First-principles data

With r2SCAN+D3(BJ), we obtain for rhombohedral BiSb3Se3Te3 in R3m, no. 160 (external pressure of 4.5 GPa) a lattice constant a of 4.088 Å, a lattice constant c of 57.02 Å, a mass per unit volume of 7.206 g/cc, a mean NN distance of 2.912 Å, a min. Se–1NN distance of 2.784 Å and a d_max from Se to its first coordination shell of 3.023 Å. Calculations on monoclinic Ga5AlN6 in Cm, no. 8 (under biaxial strain of -0.8% in the (001) plane) with DFT (PBEsol) yield an atomic volume of 11 A^3/atom. With WC, we obtain for tetragonal Cd2MgS3 in I-4m2, no. 119 a calculated band-gap energy of 1.6 eV. Calculations on tetragonal Ti7C3N4 in I4mm, no. 107 (under biaxial strain of +1% in the (001) plane) with DFT (PBEsol) yield a lattice constant a of 3.029 Å, a lattice constant c of 29.62 Å, a mass per unit volume of 5.222 g/cc, a mean NN distance of 2.105 Å, a min. Ti–1NN distance of 2.086 Å and a d_max from Ti to its first coordination shell of 2.147 Å. With GW (G0W0 from PBE), we obtain for orthorhombic Ga2B2N3As in Pmm2, no. 25 a calculated band-gap energy of 1.9 eV. Calculations on orthorhombic IrMoO5 in Amm2, no. 38 with DFT (r2SCAN) yield a density of states N(E) averaged over approximately EF ± 0.2 eV of 0.242 states/eV per atom. With BKS (force field), we obtain for high quartz (SiO2) (remark: doubtful) a ΔE relative to C2/c of 25.93 meV/atom. With rigid-ion Morse (force field), we obtain for tetragonal ordered Zr0.5Ti0.5O2 in I-4m2, no. 119 (under biaxial strain of +2% in the (001) plane) a strain-induced change in total energy of 12.58 meV/atom and a mean in-plane stress σ∥ (positive = tensile) of 7.619 GPa. With DFT (PBEsol), we obtain for trigonal ordered In0.5Ga0.5P0.5Sb0.5 in P3m1, no. 156 (external pressure of 1.5 GPa) an atomic volume of 26 A^3/atom. Calculations on rhombohedral Ta6NbC7 in R-3m, no. 166 with DFT (r2SCAN) yield a lattice constant a of 3.161 Å, a lattice constant c of 54.19 Å, a mass per unit volume of 13.42 g/cc, a mean NN distance of 2.231 Å, a min. C–1NN distance of 2.221 Å and a d_max from C to its first coordination shell of 2.248 Å. Calculations on rhombohedral HfNbCN in R3m, no. 160 with DFT (r2SCAN) yield a lattice constant a of 3.188 Å, a lattice constant c of 15.70 Å, a mass per unit volume of 10.72 g/cc and a mean NN distance of 2.242 Å. Calculations on orthorhombic CaMnNiO4 in Pmmn, no. 59 with PBE+U yield a lattice constant a of 5.838 Å, a b-axis lattice constant of 11.05 Å and a lattice constant c of 5.179 Å. With DFT (PBEsol), we obtain for orthorhombic Mo2RhPt in Pmm2, no. 25 a lattice constant a of 2.771 Å, a b-axis lattice constant of 4.422 Å, a lattice constant c of 4.782 Å, a mass per unit volume of 13.88 g/cc, a mean NN distance of 2.724 Å and a min. Mo–1NN distance of 2.720 Å. Calculations on hexagonal BP in P-6m2, no. 187 (under biaxial strain of -2% in the (0001) plane) with rev-vdW-DF2 (remark: doubtful: the k-points may have missed a band edge, or a crossing of bands) yield a calculated band-gap energy of 0.6 eV. Measurements on unstrained BP (zinc blende, F-43m) find a band gap of 2.02 eV (single crystal, 298 K, indirect, photo-emf at Au contact). Calculations on MoReS4 in P-6m2 with r2SCAN+rVV10 yield an atomic volume of 18 A^3/atom. With DFT (PBE), we obtain for WMoSi4 in Cmmm an atomic volume of 14 A^3/atom. With DFT (PBE), we obtain for tetragonal Sr2HfRuO6 in P4/mmm, no. 123 a lattice constant a of 5.730 Å, a lattice constant c of 4.067 Å, a mass per unit volume of 6.849 g/cc and a mean NN distance of 2.176 Å. Calculations on LiCaP in P-62m (-1% biaxial strain in the (0001) plane) with rSCAN yield a conduction-band effective mass of 0.38 mₑ. Calculations on trigonal Cd3S2Te in P3m1, no. 156 ((0001) in-plane biaxial strain of -3%, no out-of-plane cell relaxation) with DFT-LDA (remark: without LO-TO splitting) yield a maximum zone-center phonon frequency (no LO-TO splitting) of 322 cm-1. Calculations on trigonal CSiO4 in P321, no. 150 with PBE0 yield a calculated minimum direct band gap of 8.758 eV. With DFT (PBE), we obtain for hexagonal GdCo5 in P6/mmm, no. 191 a calculated band-gap energy of 0.0 eV. With DFT (PBEsol), we obtain for monoclinic Ag4CuNiSn2 in Pm, no. 6 (under biaxial strain of -2.4% in the (010) plane) a lattice constant a of 4.836 Å, a b-axis lattice constant of 4.669 Å, a lattice constant c of 5.716 Å, a mass per unit volume of 10.18 g/cc, a mean NN distance of 2.741 Å and a min. Sn–1NN distance of 2.725 Å. Calculations on an ultrathin sheet of AgBiPCl (+2% in-plane biaxial strain) with DFT (r2SCAN) yield a mean NN distance of 2.639 Å, an out-of-plane distance between the outermost atoms of 4.370 Å, a min. Bi–1NN distance of 2.728 Å and a d_max from Bi to its first coordination shell of 2.728 Å. With DFT (PBE), we obtain for SrCaTi2O6 in I-42m (-4.5% biaxial strain in the (001) plane) (remark: doubtful) a conduction-band effective mass of 1.02 mₑ.